Simulation summary

Compound & System & Method & Remark & Result \\
\hline
amorphous Ga$_2$O$_3$ & O atom (bonded to 3 Ga; 3.14 Å from the defect) at interstitial H (charge +1; as a hydroxyl; nearest metals Ga at 2.3 Å, Ga at 2.6 Å, Ga at 2.7 Å, Ga at 2.7 Å and Ga at 2.9 Å) & r2SCAN & not checked against measurements; a learned potential made the glass; without the cell's charged background, about 0.2 eV higher per unit of positive charge; with the core hole its sign may differ & O 1s binding energy shift without final-state effects, relative to the O average in the defect-free film 0.13 eV; initial-state oxygen 1s core-electron binding energy minus that of the same atom without the defect 0.12 eV \\
amorphous In-Ga-O with In:Ga = 3:1 & O atom (bonded to 4 In; 3.55 Å from the defect) (the lower in shift of 2 such) at interstitial H (charge +1; as a hydroxyl; nearest metals In at 2.4 Å, In at 2.4 Å, In at 2.8 Å, In at 2.9 Å and In at 2.9 Å) & r2SCAN & not checked against measurements; a learned potential made the glass; without the cell's charged background, about 0.2 eV higher per unit of positive charge; with the core hole its sign may differ & O 1s binding energy shift without final-state effects, relative to the O average in the defect-free film 0.21 eV; initial-state oxygen 1s core-electron binding energy minus that of the same atom without the defect -0.08 eV \\
amorphous In-Ga-O with In:Ga = 1:5 & O atom (neighbours Ga at 1.85 Å (which has 4 O), Ga at 1.87 Å (4 O), In at 2.19 Å (6 O)), defect-free, melt-quenched sample 5 & r2SCAN & not checked against measurements; a learned potential made the glass & O 1s binding energy shift without final-state effects, relative to the O average in the defect-free film 0.14 eV \\
amorphous In-Zn-O with In:Zn = 1:1 & O atom (bonded to 3 In and 1 Zn; 3.12 Å from the defect) at an O vacancy (charge 0; the missing O was bonded to 2 In and 2 Zn; nearest metals In at 1.7 Å, In at 2.0 Å, Zn at 2.1 Å, Zn at 2.5 Å and In at 3.6 Å) & r2SCAN & not checked against measurements; a learned potential made the glass; with the core hole its sign may differ & O 1s binding energy shift without final-state effects, relative to the O average in the defect-free film 0.14 eV; initial-state oxygen 1s core-electron binding energy minus that of the same atom without the defect 0.06 eV \\
amorphous In-Ga-Zn oxide (In:Ga:Zn = 2:1:1) & O atom (bonded to 3 In and 1 Ga; to 3 In, 1 Ga and 1 Zn without the defect; 3.53 Å from the defect) at an O vacancy holding two H (charge +2; as one H on metal and a hydroxyl; the missing O was bonded to 1 In, 2 Ga and 1 Zn; nearest metals Ga at 1.7 Å, Zn at 2.0 Å, In at 2.2 Å, Ga at 2.9 Å and In at 3.8 Å) & r2SCAN & not checked against measurements; a learned potential made the glass; without the cell's charged background, about 0.2 eV higher per unit of positive charge; with the core hole its sign may differ & O 1s binding energy shift without final-state effects, relative to the O average in the defect-free film 0.57 eV; initial-state oxygen 1s core-electron binding energy minus that of the same atom without the defect -0.05 eV \\
amorphous In-Ga-Zn oxide (In:Ga:Zn = 10:1:1) & O atom (bonded to 4 In; 3.42 Å from the defect) at interstitial H (charge +1; as a hydroxyl; nearest metals In at 2.6 Å, In at 2.6 Å, Zn at 2.7 Å, In at 2.8 Å and In at 3.3 Å) & r2SCAN & not checked against measurements; a learned potential made the glass; without the cell's charged background, about 0.2 eV higher per unit of positive charge; with the core hole its sign may differ & O 1s binding energy shift without final-state effects, relative to the O average in the defect-free film 0.57 eV; initial-state oxygen 1s core-electron binding energy minus that of the same atom without the defect -0.07 eV \\
amorphous Ga-Zn-O with Ga:Zn = 5:1 & O atom (bonded to 2 Ga and 1 Zn; 3.44 Å from the defect) at an O vacancy (charge +2; the missing O was bonded to 2 Ga and 1 Zn; nearest metals Ga at 2.0 Å, Ga at 2.1 Å, Zn at 2.5 Å, Ga at 3.6 Å and Zn at 3.7 Å) & r2SCAN & not checked against measurements; a learned potential made the glass; without the cell's charged background, about 0.2 eV higher per unit of positive charge; with the core hole its sign may differ & O 1s binding energy shift without final-state effects, relative to the O average in the defect-free film -0.08 eV; initial-state oxygen 1s core-electron binding energy minus that of the same atom without the defect 0.08 eV \\
amorphous InGaZnO_x (In/Ga/Zn molar ratio 3/2/1) & O atom (bonded to 2 In and 2 Ga; 3.95 Å from the defect) at an O vacancy holding two H (charge +2; as one H on metal and a hydroxyl; the missing O was bonded to 2 In and 1 Ga; nearest metals In at 2.0 Å, In at 2.1 Å, Ga at 2.8 Å, Ga at 3.0 Å and Ga at 3.4 Å) & r2SCAN & not checked against measurements; a learned potential made the glass; without the cell's charged background, about 0.2 eV higher per unit of positive charge; with the core hole its sign may differ & O 1s binding energy shift without final-state effects, relative to the O average in the defect-free film 0.19 eV; initial-state oxygen 1s core-electron binding energy minus that of the same atom without the defect -0.11 eV \\
amorphous In-Zn-O with In:Zn = 1:3 & O atom (bonded to 4 Zn; 3.78 Å from the defect) at interstitial H (charge -1; as a hydroxyl; nearest metals Zn at 2.5 Å, In at 2.5 Å, Zn at 2.6 Å, In at 2.7 Å and Zn at 2.7 Å) & r2SCAN & not checked against measurements; a learned potential made the glass; it may ionize in a larger cell; metals trap two of the electrons, and in HSE06 such forms are almost never as stable as charge +1; without the cell's charged background, about 0.2 eV higher per unit of positive charge; with the core hole its sign may differ & O 1s binding energy shift without final-state effects, relative to the O average in the defect-free film -0.13 eV; initial-state oxygen 1s core-electron binding energy minus that of the same atom without the defect 0.12 eV \\
amorphous In-Ga-O with In:Ga = 1:1 & O atom (neighbours Ga at 1.82 Å (which has 4 O), Ga at 1.86 Å (5 O), In at 2.09 Å (5 O)), defect-free, melt-quenched sample 6 & r2SCAN & not checked against measurements; a learned potential made the glass & O 1s binding energy shift without final-state effects, relative to the O average in the defect-free film 0.23 eV \\
non-crystalline InGaZnO$_4$ formed by cooling at 3 kelvin per picosecond & O atom (bonded to 1 In and 3 Zn; 3.62 Å from the defect) at an O vacancy holding two H (charge 0; as two H on metals; the missing O was bonded to 2 In and 2 Zn; nearest metals In at 2.0 Å, Zn at 2.0 Å, Zn at 2.2 Å, In at 2.7 Å and Ga at 3.3 Å) & r2SCAN & not checked against measurements; a learned potential made the glass; with the core hole its sign may differ & O 1s binding energy shift without final-state effects, relative to the O average in the defect-free film -0.15 eV; initial-state oxygen 1s core-electron binding energy minus that of the same atom without the defect -0.08 eV \\
amorphous In-Zn oxide (In:Zn = 1:5) & O atom (bonded to 4 Zn; 2.79 Å from the defect) at interstitial H (charge -1; as H on metal; nearest metals Zn at 1.7 Å, Zn at 1.8 Å, Zn at 2.2 Å, Zn at 2.7 Å and Zn at 2.7 Å) & r2SCAN & not checked against measurements; a learned potential made the glass; usually not the lowest form at this charge; without the cell's charged background, about 0.2 eV higher per unit of positive charge; with the core hole its sign may differ & O 1s binding energy shift without final-state effects, relative to the O average in the defect-free film -0.07 eV; initial-state oxygen 1s core-electron binding energy minus that of the same atom without the defect -0.19 eV \\
amorphous InGaZnO_x (In/Ga/Zn molar ratio 1/1/2) & O atom (neighbours Ga at 1.90 Å (which has 4 O), Ga at 1.90 Å (4 O), Ga at 2.04 Å (4 O); 2.67 Å from the defect) at an O vacancy with one H 3.1 Å away (charge -1; as H on metal; the missing O was bonded to 2 Ga and 1 Zn; the metals nearest to the vacant site are In at 1.8 Å, Zn at 2.1 Å, Ga at 2.7 Å, In at 3.0 Å and Ga at 3.1 Å) & r2SCAN & not checked against measurements; a learned potential made the glass; it may ionize in a larger cell; metals trap two of the electrons, and in HSE06 such forms are almost never as stable as charge +1; without the cell's charged background, about 0.2 eV higher per unit of positive charge; with the core hole its sign may differ & O 1s binding energy shift without final-state effects, relative to the O average in the defect-free film 0.22 eV; initial-state oxygen 1s core-electron binding energy minus that of the same atom without the defect 0.94 eV \\
amorphous In-Zn-O with In:Zn = 2:1 & O atom (bonded to 4 In; 2.89 Å from the defect) at interstitial H (charge -1; as H on metal; nearest metals In at 1.9 Å, In at 1.9 Å, In at 2.5 Å, In at 3.1 Å and In at 3.4 Å) & r2SCAN & not checked against measurements; a learned potential made the glass; the structure isn't a minimum in HSE06; usually not the lowest form at this charge; includes a lasting rearrangement of the glass; without the cell's charged background, about 0.2 eV higher per unit of positive charge; with the core hole its sign may differ & O 1s binding energy shift without final-state effects, relative to the O average in the defect-free film 0.01 eV; initial-state oxygen 1s core-electron binding energy minus that of the same atom without the defect -0.13 eV \\
amorphous In-Zn-O with In:Zn = 1:2 & O atom (bonded to 2 In and 2 Zn; 2.76 Å from the defect) at an O vacancy with two H 4.3 Å away (charge 0; as two H on metals; the missing O was bonded to 4 In; the metals nearest to the vacant site are In at 2.2 Å, In at 2.7 Å, In at 2.7 Å, In at 2.9 Å and Zn at 3.0 Å) & r2SCAN & not checked against measurements; a learned potential made the glass; includes a lasting rearrangement of the glass; with the core hole its sign may differ & O 1s binding energy shift without final-state effects, relative to the O average in the defect-free film -0.07 eV; initial-state oxygen 1s core-electron binding energy minus that of the same atom without the defect -0.16 eV \\
amorphous InGaZnO_x (In/Ga/Zn molar ratio 5/1/3) & O atom (bonded to 3 In and 1 Zn; 3.81 Å from the defect) at two interstitial H from a split H2 (charge 0; as one H on metal and a hydroxyl; the metals nearest to either H are Zn at 1.7 Å, Zn at 2.0 Å, In at 2.5 Å, In at 2.6 Å and In at 2.6 Å) & r2SCAN & not checked against measurements; a learned potential made the glass; with the core hole its sign may differ & O 1s binding energy shift without final-state effects, relative to the O average in the defect-free film -0.30 eV; initial-state oxygen 1s core-electron binding energy minus that of the same atom without the defect 0.07 eV \\